Simulation summary

With transition-state theory on optB88-vdW//r²SCAN+rVV10, we obtain for (tert-butyl)(dimethylamino)dimethylsilane adsorbed on bare Ru(0001) (1.01 nm² cell, gas at 10 Pa) (remark: not checked against measurements) a log10(equilibrium coverage) of the molecularly adsorbed species at 250 °C, as a fraction of sites and with reactions neglected of -5.9.
With transition-state theory on r²SCAN+rVV10, we obtain for Ge2H6 adsorbed on 2×1-reconstructed Si(100) with both atoms of each dimer terminated by one Cl apiece (1.18 nm² surface unit cell, gas-phase pressure of 10 Pa) (remark: not checked against measurements) a log10(equilibrium coverage) of the molecularly adsorbed species at 250 °C, as a fraction of sites and with reactions neglected of -9.8.
With transition-state theory on ωB97M-V//r²SCAN+rVV10, we obtain for HfCl4 adsorbed on a full inhibitor layer of ethanol (bound by EtOH + OH* → C2H5O* + H2O; 5.4 per nm²) on a-Al2O3 with a surface OH coverage of 7.2 per nm² (1.11 nm² surface unit cell, gas-phase pressure of 10 Pa) (remark: not checked against measurements; one patch of a glass that a learned potential made; the slab has a lower form; with estimated vibrations) a log10(equilibrium coverage) of the molecularly adsorbed species at 250 °C, as a fraction of sites and with reactions neglected of -2.4.
Calculations on bis(2,4-dimethylpentadienyl)ruthenium adsorbed on a full inhibitor layer of bis(dimethylamino)dimethylsilane (bound by SiMe2(NMe2)2 + H* → SiC4H12N* + C2H7N; 0.7 per nm²) on methyl-terminated amorphous SiO2 with residual OH (2.8 Si-CH3 and 1.4 OH per nm²), a model of SiOCH (1.45 nm² surface unit cell, gas-phase pressure of 10 Pa) with transition-state theory on r²SCAN+rVV10 (remark: not checked against measurements; one patch of a glass that a learned potential made; the slab may have a lower form; with estimated vibrations) yield a log10(equilibrium coverage) of the molecularly adsorbed species at 250 °C, as a fraction of sites and with reactions neglected of -8.9.
With transition-state theory on rev-vdW-DF2//r²SCAN+rVV10, we obtain for tetrakis(dimethylamido)molybdenum adsorbed on a full inhibitor layer of (dimethylamino)trimethylsilane (bound by SiMe3(NMe2) → SiC5H14N* + ½ H2; 2.0 per nm²), less one molecule per cell, on clean (110) facet of Mo (1.54 nm² surface unit cell, gas-phase pressure of 10 Pa) (remark: not checked against measurements; with estimated vibrations) a log10(equilibrium coverage) of the molecularly adsorbed species at 250 °C, as a fraction of sites and with reactions neglected of 0.0.
Calculations on H2 adsorbed on a full inhibitor layer of acetylacetone (enol) (bound by Hacac + OH* → C5H7O2* + H2O; 2.8 per nm²) on Cu2O(100) with a bridging OH density of 5.6 nm⁻², as a model of the native oxide on Cu (1.43 nm² surface unit cell, gas-phase pressure of 10 Pa) with transition-state theory on optB88-vdW//r²SCAN+rVV10 (remark: r2SCAN+rVV10 missed its lab check on layers' densities and losses) yield a log10(equilibrium coverage) of the molecularly adsorbed species at 250 °C, as a fraction of sites and with reactions neglected of -7.2.
With transition-state theory on r²SCAN+rVV10, we obtain for HfCl4 adsorbed on a full inhibitor layer of 3-hexyne (bound by hexyne → C6H9* + ½ H2; 3.0 per nm²) on clean (111) facet of Pt (1.67 nm² surface unit cell, gas-phase pressure of 10 Pa) (remark: not checked against measurements; with estimated vibrations) a log10(equilibrium coverage) of the molecularly adsorbed species at 250 °C, as a fraction of sites and with reactions neglected of -8.5.
Calculations on (cyclopentadienyl)trimethoxohafnium adsorbed on a full inhibitor layer of acetic acid (bound by AcOH + NH2* → C2H3O2* + NH3; 4.3 per nm²) on amorphous Si3N4, surface groups: 4.3 NH2/nm² + 4.3 NH/nm² (1.16 nm² surface unit cell, gas-phase pressure of 10 Pa) with transition-state theory on HSE06-D3(BJ)//r²SCAN+rVV10 (remark: not checked against measurements; one patch of a glass that a learned potential made; the slab has a lower form; with estimated vibrations) yield a log10(equilibrium coverage) of the molecularly adsorbed species at 250 °C, as a fraction of sites and with reactions neglected of -13.5.